DFT results

GGA-PBE predicts that orthorhombic NiGe (Pnma) has a longest distance from Ni to its first shell of neighbours of 2.830 Å.
GGA-PBE predicts that CdZnTe2 (P3m1, #156) has a formation energy of -0.44 eV per atom.